Calculated properties

| Compound | Space group | Case | Method | Remark | Result | observed |
|---|---|---|---|---|---|---|
| iridium rhodium copper silicide IrRhCuSi | F-43m, cubic | Rh(Si)[0] center, vs. pure elements, 32 atoms/cell | HSE06 | doubtful: it includes the strain energy of another functional's geometry | formation enthalpy 3.24 eV | - |
| YMn2GeSi | I4mm, tetragonal | (1 0 0) slab, 3.9 Å thick layer | PBEsol | - | γ_surf 2.08 J/m^2 | - |
| Cd8S7Se | Pmm2, orthorhombic | Cd(i)[0] center, 32-atom simulation cell | r2SCAN | - | calculated maximum gap around the Fermi energy 0.954 eV; calculated E_LUMO − E_HOMO 0.044 eV | - |
| Zr-Mg-Ti-Ru compound Zr4MgTi11Ru8 | I4mm, tetragonal | - | PBEsol | - | electronic density of states near the Fermi level (within about 0.4 eV) 0.731 states/eV per atom | - |
| Y-Pt-Al compound YPt2Al | R-3m, rhombohedral | (11-20) slab, 6.5 Å thick layer | HSE06 | - | electronic density of states near the Fermi level (within about 0.2 eV) 0.413 states/eV per atom | - |
| niobium rhodium indium antimonide Nb2Rh2InSb | I-42d, tetragonal | Rh(Sb)[0] center, 24-atom simulation cell | HSE06 | - | calculated maximum gap around the Fermi energy 0.278 eV; calculated E_LUMO − E_HOMO 0.278 eV | - |
| mercury zinc selenide HgZn7Se8 | Pm, monoclinic | V(Se)[0] center (site 5 of 8), vs. pure elements, 32 atoms/cell | HSE06 | doubtful: it includes the strain energy of another functional's geometry | formation enthalpy 2.39 eV | - |
| radium strontium cadmium antimonide RaSrCdSb2 | Cmc2_1, orthorhombic | (0 1 0) slab, 9.4 Å thick layer | PBEsol | - | electron affinity (EA) 2.12 eV | - |
| tungsten molybdenum chromium carbide WMoCrC3 | P3m1, trigonal | (11-20) slab, 5.7 Å thick layer | r2SCAN+rVV10 | - | calculated band-gap energy 0.00 eV | - |
| Ru-Co-Al compound RuCo4Al5 | P4/mmm, tetragonal | (1 0 1) slab, 11.2 Å thick layer | r2SCAN+rVV10 | - | total magnetic moment per atom 0.26 μB per atom | - |
| yttrium rhodium germanide YRh4Ge2 | P4_2/mnm, tetragonal | (0 0 1) slab, 5.8 Å thick layer | r2SCAN | - | E_vac − EF 4.42 eV | - |
| Ag-Au-Al compound AgAu3Al2 | Amm2, orthorhombic | - | r2SCAN | - | mean atomic volume 16.5 Å³/atom | - |
| Li2TlICl2 | I-42m, tetragonal | - | PBEsol | - | mean clamped-ion dielectric constant 3.928; orientationally averaged refractive index in the long-wavelength limit 1.982 | - |
| dizinc titanate | P4_322, tetragonal | Hf(Ti) center, 1-in-4 replacement | DSH | - | calculated maximum gap around the Fermi energy 5.577 eV; calculated E_LUMO − E_HOMO 5.577 eV | undoped Zn2TiO4 (cubic inverse spinel, Fd-3m): optical gap = 3.44 eV (direct Tauc plot, phase assigned within multiphase powder, diffuse reflectance Tauc plot) |
| indium aluminum tin antimonide In2Al6SnSb7 | C2, monoclinic | close dopant pair | r2SCAN | - | shortest Sn–Sn distance 4.229 angstrom | - |
| GaAlBAs3 | Imm2, orthorhombic | V(As)[0] center (next to 2 Al and 2 Ga), vs. pure elements, 54 atoms/cell | MACE-MPA-0 (machine-learned potential) | - | formation enthalpy 1.67 eV | - |